{"compound": "BaAl", "space_group": "Cmcm", "method": "DFT (r2SCAN)", "enthalpy of formation [eV per atom]": -0.19}
{"compound": "MgZnAl", "space_group": "I4mm", "method": "DFT (r2SCAN)", "enthalpy of formation [eV per atom]": -0.01}
{"compound": "ordered K0.5Li2.5H2At", "space_group": "C222", "method": "PET-MAD-S 1.6 (machine-learned potential)", "enthalpy of formation [eV per atom]": -0.60}
{"compound": "ordered HgS0.6Se0.4", "space_group": "R3m", "method": "DFT (r2SCAN)", "enthalpy of formation [eV per atom]": -0.23}
{"compound": "CaPt3B", "space_group": "P-6m2", "method": "OFR2", "remark": "doubtful: it includes the strain energy of another functional's geometry", "enthalpy of formation [eV per atom]": -0.75}
{"compound": "K3NbSe4", "space_group": "I-43m", "method": "DFT (PBEsol)", "enthalpy of formation [eV per atom]": -1.05}
{"compound": "ordered Cd0.6Hg0.4S0.2Te0.8", "space_group": "R3m", "method": "hybrid DFT (HSE06)", "enthalpy of formation [eV per atom]": -0.47}
{"compound": "Zr6GaSi", "space_group": "Pm-3", "method": "PET-OMat-S (machine-learned potential)", "enthalpy of formation [eV per atom]": -0.32}
{"compound": "Sc4S3O5", "space_group": "Cm", "method": "DFT (PBEsol)", "enthalpy of formation [eV per atom]": -2.45}
{"compound": "FeNbO4", "space_group": "F222", "method": "hybrid DFT (HSE06)", "enthalpy of formation [eV per atom]": -2.32}
{"compound": "BaRh2AsP", "space_group": "I4mm", "method": "DFT (LDA)", "enthalpy of formation [eV per atom]": -0.93}
{"compound": "CsLiTeCl6", "space_group": "P312", "method": "DFT (LDA)", "enthalpy of formation [eV per atom]": -1.41}
{"compound": "RuSi2", "space_group": "I4/mcm", "method": "DFT (PBEsol)", "enthalpy of formation [eV per atom]": -0.39, "observed": "RuSi2 (phase not stated): formation enthalpy -16 kcal/mol (298 K)"}
{"compound": "Ti2Ir2NiCuAl2", "space_group": "P-4m2", "method": "MS-PBEl", "enthalpy of formation [eV per atom]": -0.77}
{"compound": "Ag3VTe4", "space_group": "P-43m", "method": "vdW-DF", "enthalpy of formation [eV per atom]": -0.06}
{"compound": "MoNiCu2", "space_group": "P4mm", "method": "DFT (LDA)", "enthalpy of formation [eV per atom]": 0.04}
{"compound": "Ta2Zr3VN6", "space_group": "P-6m2", "method": "DFT (LDA)", "remark": "doubtful: it includes the strain energy of another functional's geometry", "enthalpy of formation [eV per atom]": -1.72}
{"compound": "Sc3Pt2", "space_group": "P-3m1", "method": "rev-vdW-DF2", "enthalpy of formation [eV per atom]": -1.06}
{"compound": "Cs2CoRhS4", "space_group": "Imm2", "method": "AM05", "remark": "doubtful: it includes the strain energy of another functional's geometry", "enthalpy of formation [eV per atom]": -0.74}
{"compound": "Y2GeSi2", "space_group": "Immm", "method": "PET-MAD-S 1.6 (machine-learned potential)", "enthalpy of formation [eV per atom]": -0.75}
{"compound": "SbSeCl", "space_group": "P2_1/m", "method": "rVV10", "enthalpy of formation [eV per atom]": -0.61}
{"compound": "Li2HgSnTe4", "space_group": "I-42m", "method": "DFT (PBEsol)", "enthalpy of formation [eV per atom]": -0.45}
{"compound": "IrAsTe", "space_group": "Pmn21", "method": "DFT (r2SCAN)", "enthalpy of formation [eV per atom]": -0.48}
{"compound": "MgPtAgIn", "space_group": "F-43m", "method": "DFT (LDA)", "enthalpy of formation [eV per atom]": -0.48}
{"compound": "Zr2CB", "space_group": "P4mm", "method": "DFT (LDA)", "remark": "doubtful: it includes the strain energy of another functional's geometry", "enthalpy of formation [eV per atom]": -0.67}
{"compound": "RhCuTe4", "space_group": "P2/m", "method": "SevenNet-l3i5 (machine-learned potential)", "enthalpy of formation [eV per atom]": -0.25}
{"compound": "Zr4N3O", "space_group": "Cmmm", "method": "hybrid DFT (HSE06)", "enthalpy of formation [eV per atom]": -2.01}
{"compound": "SrPt2Ga3", "space_group": "P6/mmm", "method": "DFT (r2SCAN)", "enthalpy of formation [eV per atom]": -0.71}
{"compound": "B5N4P", "space_group": "I-4m2", "method": "SevenNet-l3i5 (machine-learned potential)", "remark": "doubtful: it relaxed to a cell whose proportions differ from the given one's by over 8%", "enthalpy of formation [eV per atom]": -0.92}
{"compound": "AlB2-type BaGa2", "method": "DFT (PBEsol)", "enthalpy of formation [eV per atom]": -0.49}
{"compound": "Ti2IrB2", "space_group": "P4/mbm", "method": "SevenNet-0 (machine-learned potential)", "remark": "doubtful: it relaxed to a cell whose proportions differ from the given one's by over 8%", "enthalpy of formation [eV per atom]": -0.90}
{"compound": "Ba3SrTa2S9", "space_group": "P-3m1", "method": "DFT (r2SCAN)", "enthalpy of formation [eV per atom]": -1.83}